DFT results

[a collision-limit estimate on r²SCAN-D4//PBE0-D3(BJ) with Lindemann falloff] gas-phase reaction NbCp(CO)4 → Nb(CO)4 + Cp (remark: not checked against measurements): log10 of the upper-bound rate coefficient in s⁻¹ (300 °C, 100 Pa N2 buffer gas) = -19.0